First-principles data

With r2SCAN, we obtain for a neutral scandium vacancy (V(Sc)) (14-fold site) in OSc2Y2 (space group P4/mmm) (30 atoms/cell) an average outward movement of the atoms coordinating the defect site of 0.177 angstrom and a maximum host-atom displacement of 0.177 angstrom.